First-principles data

HfTaNb(112̄0) slab (space group P3m1), film thickness 4.7 Å by PBEsol+DMFT → computed VBM–CBM gap 0.00 eV
ZrRhCuSi₂ (space group I4̄m2), neutral Zr on the Cu site (ZrCu), 25-atom cell, chemical potentials of the pure elements by PET-OMat-S (machine-learned potential) → defect formation enthalpy ΔHf 0.64 eV
BaIr₂As₂(100) slab (space group I4/mmm), film thickness 8.1 Å by HSEsol → work function 3.68 eV
SrV₃O₈ (space group C2/m) by GGA-PBEsol → DOS near EF (about ±0.4 eV) 0.312 states/eV per atom, near-EF spin polarization 80.61 %, maximum local spin moment 0.699 μ_B
BaTiBi3 (space group P63/mmc), (10-10) surface, 6.5 Å film by GGA-PBEsol → DOS near EF (about ±0.2 eV) 0.935 states/eV per atom
InSnBr₃(112̄0) slab (space group R3̄), film thickness 7.8 Å by GGA-PBEsol → computed VBM–CBM gap 1.82 eV
NbWS₃Te (space group Pm), neutral Nb vacancy (VNb), 36-atom cell, chemical potentials of the pure elements by PET-OMat-S (machine-learned potential) (remark: doubtful: it includes the strain energy of another functional's geometry) → defect formation enthalpy ΔHf 5.89 eV
Zr3PbO8 (space group I-42m), neutral Zr vacancy (4-fold site), 24-atom cell by PBEsol+SOC → net μ_spin per cell 3.998 μ_B, maximum local spin moment 0.618 μ_B, maximum absolute m_orb over all atomic sites 0.006 μ_B